DFT results

1. O/Al(110) at a coverage of 17.8 atoms/nm², recoil ejection of O from the surface, outermost O atom with 2 O-Al bonds to the surface, 10.77 eV recoil along the outward surface normal, 0.90 nm² cell, 0 K, single trajectory: r²SCAN molecular dynamics peak retarding force on the recoiling oxygen atom 6.67 eV/Å, oxygen height increase Δh at peak force 0.98 angstrom, polar ejection angle θ as the O clears the surface 14 deg, lateral kinetic energy of the O atom as it clears the surface 0.04 eV, slab kinetic energy as the O atom clears the surface 0.72 eV, maximum substrate atom displacement at the moment of O escape 0.43 angstrom
2. Si0.5Ge0.5(100)-2×1:H (one per dimer atom) + O (3.3 per nm²), recoil ejection of O from the surface, single trajectory, O bonded to 2 Si atoms of the slab and 1.36 Å lower than the highest atom, given 12.35 eV of kinetic energy along the outward normal, 1.22 nm² supercell, T = 0 K: r²SCAN molecular dynamics peak retarding force on the recoiling oxygen atom 5.99 eV/Å, oxygen height increase Δh at peak force 0.89 angstrom, polar ejection angle θ as the O clears the surface 55 deg, lateral kinetic energy of the O atom as it clears the surface 0.96 eV, slab kinetic energy as the O atom clears the surface 1.64 eV, maximum substrate atom displacement at the moment of O escape 1.00 angstrom